DFT-HSE06 predicts that Hf$_{0.5}$Zr$_{0.5}$O$_2$ in the tetragonal P42/nmc structure with Ho replacing 18.8% of the cations, charge-balanced by vacancies on 4.69% of the O sites (zero pressure, one Hf$_{13}$Zr$_{13}$Ho$_6$O$_{61}$ SQS) (remark: the same calculation in r2SCAN+rVV10 missed its lab check; the tetragonal cell is distorted, and is tetragonal only on average; nearer to cubic than to tetragonal) has a mean static permittivity (at fixed strain) of 29.0, a lowest principal static permittivity (at fixed strain) of 25.5, a middle principal static permittivity (at fixed strain) of 26.3 and a highest principal static permittivity (at fixed strain) of 35.1.
ωB97M-V/SMD//B3LYP-D4 with 12 explicit outer waters plus a DLPNO-CCSD(T) correction found without them gives aqueous ligand substitution ([Ag(C$_3$H$_4$N$_2$)(OH)] + C$_3$H$_3$N$_2$⁻ = [Ag(C$_3$H$_3$N$_2$)$_2$]⁻ + H$_2$O) (ligand, in any protonation state: pyrazole) (remark: the same calculation in ωB97M-V/SMD missed its lab check; the method's mean absolute error on like measurements is 2.3 log units) a log10 of the binding constant at 25 °C of 7.2.